{"formula": "Sc5GaN6", "sg": "C2/m", "case": "(100) surface, 6.8 Å film", "xc": "PBE", "VBM depth below vacuum [eV]": 3.5}
{"formula": "delafossite CuInO2", "case": "(11-20) surface, 10.1 Å thick layer", "xc": "HSE06", "VBM depth below vacuum [eV]": 5.3}